An O atom (bonded to 3 In and 1 Ga at 1.85 to 2.49 Å) in amorphous indium-gallium oxide (1:1 In:Ga) (defect-free, quenched sample 3) was studied in r2SCAN with semicore states (remark: such values missed their lab check; a learned potential made the glass), where its ¹⁷O quadrupole coupling C_Q (eQV_zz/h) equals -3.45 MHz.
Ti on Hf's site next to interstitial H in monoclinic HfO2 [P21/c] (in its lowest form at each charge) was studied in DD-r2SCAN (remark: the pair may not be bound; the supercell may bias an open shell's anisotropy; not checked against measurements), where its slope of defect formation energy vs. (001) biaxial tensile strain, charge state -2, Fermi level at VBM equals -75 meV/% and its dE_f/dε (uniaxial stress ∥ [100], tensile ε > 0, q = -2, EF = E_VBM) equals -122 meV/%.
Within r2SCAN with a full core hole, an O atom (neighbours Ga at 1.81 Å (which has 4 O), Ga at 1.86 Å (4 O), In at 2.08 Å (5 O)) in InGaZnO4 (amorphous, low density, 4.75 g/cm³) (defect-free, quenched sample 4, 1 eV broadening, energy scale calibrated to ZnO's measured peak) (remark: not checked against measurements; a learned potential made the glass) is found to have an O K-edge σ_abs at peak 1 of 3 of 1.15 Mb, a peak absorption cross section at the oxygen K edge (2nd peak out of 3) of 0.89 Mb and an O K-edge XANES intensity at the top of peak 3 of 3 (as a cross section) of 0.38 Mb.
Within r2SCAN meta-GGA, the C_O–H_i center in monoclinic zirconia (charge +3, at a 3-fold site of O, C1 symmetry, local vibrational mode: the 2nd highest of 5, a bend or wag of H across its bond to C) is found to have a harmonic frequency ω of 1432 cm-1, an ω_harm (defect H → D) of 1061 cm-1, a vibrational frequency in the harmonic approximation with the defect's C labelled as ¹³C rather than ¹²C of 1430 cm-1 and a harmonic wavenumber after ¹⁶O → ¹⁸O isotopic substitution of one oxygen atom 1.44 Å from the defect's carbon of 1430 cm-1.